DFT results

optB88-vdW run on Sc3Hf2ZrN6(010) in C2/m, #12, 4.8 Å slab (remark: doubtful: it includes the strain energy of another functional's geometry) finished: γ_surf = 3.40 J/m2
r2SCAN run on Ag2HfCl6, zinc at the silver position in a sheet, 1 out of 8 finished: cell parameter a = 6.693 Å, separation of the outermost nuclei along the surface normal = 2.899 Å, doped-site bond distance d_avg, averaged over the 6 nearest neighbours = 2.544 Å, relative variation of the area per atom = -1.050 %
HISS run on CoNi2 in Immm, #71 finished: net magnetization = 1.11 μ_B/atom
PET-OMAD-S (machine-learned potential) run on Ta4GaAlC2 in P-6m2, #187 (remark: without LO-TO splitting) finished: highest Γ-point phonon frequency = 680 1/cm
r2SCAN+rVV10 run on Cu5Pd3Sn3 in Cm, #8 (remark: doubtful: the cell and its end members may not have kept one structure) finished: excess enthalpy over a mechanical mixture of C2/m Pd8Sn3 and C2/m Cu8Sn3 = -60.32 meV per atom
TASK run on IrAsTe in Pca2_1, #29 finished: calculated Eg (direct) = 1.767 eV
MGGAC run on Zr4BN2 in P2_1/m, #11, neutral nitrogen self-interstitial, periodic cell with 28 atoms finished: mean density of states in a window of roughly ±0.4 eV centred on EF = 0.344 states/eV per atom
PBEsol run on Ta2O5 (tantalum pentoxide) in Cmmm, #65 finished: calculated maximum bandgap in the neighbourhood of the Fermi energy = 2.165 eV, calculated HOMO-LUMO gap = 2.165 eV [measured: Ta2O5 (phase not stated): band gap 3.9 eV]
r2SCAN run on Zn4SSe3(010) in Cm, #8, 9.8 Å slab finished: γ_surf = 0.44 J/m2
BLYP run on In5NAs4 in Imm2, #44, mercury at the indium position (next to 2 N), 1 out of 15 (remark: doubtful: it includes the strain energy of another functional's geometry) finished: ΔE_sub = 1.34 eV
r2SCAN run on NbIr5Ga4 in P4/mmm, (110) surface, 4.2 Å film finished: electron work function = 4.90 eV
r2SCAN run on NbCo4Cu in F-43m, neutral Cu vacancy, 24-atom cell finished: mean density of states in a window of roughly ±0.4 eV centred on EF = 0.959 states/eV per atom, DOS spin polarization near EF = -50.61 %, largest single-site spin moment (m_max) = 1.698 μB
r2SCAN run on layered perovskite distrontium ruthenate, rhenium at the ruthenium position, 1 out of 5 finished: DOS spin polarization near EF = -83.06 %
HSE06 run on CaZn2Al2, (100) film, about 8 Å thick, with Ga for the outermost Al finished: calculated band-gap energy = 0.00 eV
LDA run on AgBSe2 in P-1, #2, 2D slab, 2 layers thick finished: VBM depth below vacuum = 5.71 eV
PBEsol run on Mg3Au2Zn2 in Cmmm, #65, neutral hydrogen in an interstitial position, periodic cell with 28 atoms (remark: doubtful) finished: mean density of states in a window of roughly ±0.4 eV centred on EF = 0.255 states/eV per atom
PBEsol+DMFT run on ScMnSi(100) in P4/nmm, #129, 9.4 Å slab finished: largest screened d-shell local moment in the paramagnetic phase = 2.830 μB, max. instantaneous d moment = 3.136 μB
HSE06 run on Pd3AuTe8 in C2/m, As substituting for Au, 1 in 4 (remark: doubtful: the cell isn't fully relaxed) finished: ΔE_sub = 0.40 eV
vdW-DF2 run on Sn6SiO8 in I-4m2, #119, rhenium at the tin position, 1 out of 12 finished: net spin magnetic moment per cell = 1 μB, largest single-site spin moment (m_max) = 0.756 μB
PBEsol run on In3SbTe2 (IST) in P-3m1, #164, (10-10) surface, 3.7 Å slab (remark: doubtful) finished: mean density of states in a window of roughly ±0.2 eV centred on EF = 0.525 states/eV per atom
r2SCAN run on SrLaIr2Ga2 in P-3m1, #164, ruthenium at the iridium position, 1 out of 8 finished: ΔE_sub = 1.11 eV
HISS run on Ba2SrAlO in P4/mmm, #123 finished: c33 = 71.94 GPa, c44 = 29.78 GPa, isotropic Poisson ratio (VRH) = 0.238, polycrystalline P-wave velocity = 3.984 km s⁻¹, polycrystalline shear wave velocity = 2.335 km s⁻¹, θD^el = 245.3 K
WC run on MgY2ScC in P4/mmm, #123 finished: mean density of states in a window of roughly ±0.4 eV centred on EF = 0.937 states/eV per atom
r2SCAN+D3(BJ) run on BeSe (beryllium selenide), arsenic at the selenium position in a sheet, 12.5% As-doped (remark: doubtful) finished: electron work function = 5.69 eV
r2SCAN+D3(BJ)-ATM+SOC run on SrCuBi(11-20) in P6_3/mmc, #194, 6.9 Å slab finished: γ_surf = 0.91 J/m2
SevenNet-0 (machine-learned potential) run on Sb2Se2Te in R-3m, #166, palladium at the antimony position, 1 out of 14 (remark: doubtful: it includes the strain energy of another functional's geometry) finished: ΔE_sub = -0.12 eV
PBEsol run on SnSiO4 in C222_1, #20 finished: cell volume per atom = 16.2 Å³/atom
LDA run on NaNiO6I in P312, #149, neutral nickel self-interstitial, 27-atom cell, μi = μi(pure element) (remark: doubtful: it includes the strain energy of another functional's geometry) finished: ΔEf = -0.27 eV
PBEsol run on Ga3N2P(100) in Imm2, #44, 10.2 Å slab finished: calculated Eg (direct) = 1.636 eV
r2SCAN run on Hf2AlN in R-3m, #166 finished: cell volume per atom = 15.6 Å³/atom
r2SCAN run on Zr2Rh2In in P4/mbm, (100) surface, 7.5 Å film finished: avg. NN distance rNN = 2.716 Å, film thickness t from the outermost nuclear positions = 5.822 Å, separation of the closest pair of atoms = 2.639 Å
PET-OMat-S (machine-learned potential) run on LaAgMoWO8 in I-4, #82 finished: modulus of rigidity (Hill average) = 19.60 GPa, polycrystalline Young's modulus (Hill) = 53.73 GPa, c11 = 106.7 GPa, c12 = 57.87 GPa, c13 = 49.90 GPa, c33 = 97.13 GPa